First-principles data

Crystal & Symmetry & System & Theory & Result \\
\hline
AlKTe$_{2}$ & I4/mcm, #140 & - & r2SCAN+rVV10 & density ρ 4.21 g/cm^3; cohesive energy E$_{c}$ 3.37 eV atom⁻¹ \\
Sr20Ge11 & Amm2 & (110) surface & DFT (r2SCAN) & r2SCAN molecular adsorption energy of CH$_{4}$ -0.15 eV \\
Ni$_{12}$TaTi$_{3}$ & Im-3m, #229 & - & DFT (r2SCAN) & Fermi velocity (RMS average) 2.40 10⁵ m/s; plasma frequency along the a axis 3.00 eV; plasma frequency along the b axis 3.00 eV; plasma frequency ω$_{p}$ along c 3.00 eV \\
Al$_{2}$VO$_{8}$P & C2, #5 & - & DFT (r2SCAN) & density ρ 2.26 g/cm^3; energy relative to the most stable decomposition products 31 meV atom⁻¹; cohesive energy E$_{c}$ 5.99 eV atom⁻¹ \\
Nb2WO8 & Pmmn & - & DFT (r2SCAN) & density ρ 5.37 g/cm^3; energy relative to the most stable decomposition products 13 meV atom⁻¹; cohesive energy E$_{c}$ 6.63 eV atom⁻¹ \\
SiBrCl & Cmcm, #63 & (010) surface & r2SCAN+rVV10 & γ$_{surf}$ 0.05 J/m2 \\
Sc2Te3 & R-3 & - & DFT (r2SCAN) & formation enthalpy -1.44 eV atom⁻¹ \\
Ga$_{2}$Ag$_{2}$SeS$_{3}$ & C2, #5 & - & r2SCAN+rVV10 & volume 22.0 Å³/atom \\
Bi$_{5}$Te$_{6}$ & Cm, #8 & - & r2SCAN+rVV10 & shear modulus of elasticity 6 GPa; modulus of elasticity in tension 15 GPa \\
Y$_{3}$NaSi$_{4}$ & Pmmn, #59 & - & DFT (r2SCAN) & formation enthalpy -0.68 eV atom⁻¹ \\
Ir$_{5}$Co$_{19}$ & R-3m, #166 & - & DFT (r2SCAN) & volume 11.8 Å³/atom \\
Lu$_{2}$Ca$_{3}$Ge$_{5}$ & Pbcm, #57 & (110) surface & DFT (r2SCAN) & γ$_{surf}$ 0.96 J/m2 \\
Ir2TaAl & I4/mmm & - & DFT-LDA & density ρ 16.91 g/cm^3; energy relative to the most stable decomposition products 89 meV atom⁻¹; DOS at the Fermi level 0.23 per eV per atom \\
BiGa$_{32}$As$_{8}$P$_{23}$ & P-42m, #111 & - & r2SCANh & calculated band gap including spin-orbit coupling 1.78 eV; density ρ 4.63 g/cm^3; energy relative to the most stable decomposition products 18 meV atom⁻¹ \\
Al$_{3}$Be$_{2}$Zn$_{2}$Li$_{3}$S$_{10}$ & I-42d, #122 & - & DFT (r2SCAN) & density ρ 2.58 g/cm^3; energy relative to the most stable decomposition products 24 meV atom⁻¹; cohesive energy E$_{c}$ 4.07 eV atom⁻¹ \\
HgCa$_{2}$N$_{2}$ & I4/mmm, #139 & - & r2SCAN+rVV10 & shear modulus of elasticity 49 GPa; modulus of elasticity in tension 124 GPa \\
Zn$_{2}$LiBS$_{4}$ & I-42m, #121 & - & DFT (r2SCAN) & density ρ 3.32 g/cm^3; energy relative to the most stable decomposition products 11 meV atom⁻¹; cohesive energy E$_{c}$ 3.76 eV atom⁻¹ \\
ZnZr$_{6}$Sb$_{2}$ & P-62m, #189 & (11-20) surface & DFT (r2SCAN) & γ$_{surf}$ 1.68 J/m2 \\
AlPtTi & Pnma, #62 & ISPIN = 1 & DFT (r2SCAN) & density ρ 9.37 g/cm^3; cohesive energy E$_{c}$ 5.61 eV atom⁻¹; DOS at the Fermi level 0.758 per eV per atom \\
Al$_{2}$Hg$_{3}$Mg$_{2}$Li$_{2}$S$_{9}$ & Cm, #8 & - & r2SCAN+rVV10 & formation enthalpy -1.06 eV atom⁻¹ \\
In$_{8}$Ag$_{2}$As$_{7}$Te$_{3}$ & C2, #5 & - & DFT (r2SCAN) & formation enthalpy -0.33 eV atom⁻¹ \\
thorium nitride fluoride & R-3m, #166 & - & r2SCAN+rVV10 & volume 15.6 Å³/atom \\
SnCa & Cmcm, #63 & - & DFT (r2SCAN) & bulk modulus B 42 GPa \\
Ti3AgAu2Al3 & Cmcm & (312) surface & DFT (r2SCAN) & work function φ 4.32 eV \\